formula & space group & case & theory & result \\
\hline
MoVS4 & - & neutral vanadium-on-Mo antisite defect in a sheet, pure-element reservoirs, 36-atom supercell & r2SCAN+SOC & defect formation energy -0.09 eV \\
LiNd2O3H (0 1 0) & No. 71 & 7.3 Å thick film & PBEsol & net moment 0.86 μB per atom \\